Calculated properties

Crystal & Symmetry & System & Functional & Result \\
\hline
ordered Mg0.75Zn0.25Ge0.5Si0.5O3 & P1, #1 & - & r²SCAN & volume 10.6 Å³/atom \\
La2Cl5At & Pm, #6 & neutral La vacancy (V(La)) (next to 1 At and 8 Cl), supercell of 32 atoms & r²SCAN & mean outward shift of the defect site's first shell of neighbours 0.213 Å; largest shift of a host atom 0.566 Å \\
V7Ge & I4/mmm, #139 & neutral Ge vacancy (Vac(Ge)), supercell of 32 atoms & OFR2 & density of states within about 0.4 eV of the Fermi level 1.293 states/eV per atom \\
ZrNbW2N4 & P-6m2 & - & HSE06 & density of states within about 0.4 eV of the Fermi level 0.185 states/eV per atom \\